Simulation summary

- decomposition of O3* to O2* + O* over Rh(111) in the presence of coadsorbed cyclopentadienyl (Cp) at 1.3 nm⁻², 1.57 nm² cell: optB88-vdW//rev-vdW-DF2 (remark: the same calculation in rev-vdW-DF2 missed its lab check on clean surfaces' barriers; no saddle, as the path falls straight to the products; a reactant or product has no intact minimum) energy of the proposed path's top above the separately adsorbed products 2.23 eV, energy of the proposed path's top relative to the gas-phase reactant -3.25 eV